Simulation summary

## gaseous Nb(O)H(OiPr)2⁻, doublet, anion of: hydridodiisopropoxooxoniobium
ωB97X-D3(BJ) results
smallest niobium–oxygen internuclear separation (central atom to ligand): 1.734 Å
longest centre–ligand distance r_max(Nb–O): 2.010 Å
niobium–hydrogen distance (centre to ligand): 1.826 Å
smallest H–Nb–O bond angle: 94 degrees
widest H–Nb–O angle: 112 degrees
O-Nb-O bond angle (min.): 109 degrees